{"compound": "RhSi", "space_group": "Pnma", "method": "DFT (r2SCAN)", "mean energy of a set of vacancies [eV]": 2.16}
{"compound": "L11 PtCu", "space_group": "R-3m", "system": "(02-21) surface", "method": "DFT (r2SCAN)", "surface energy [J/m²]": 1.95}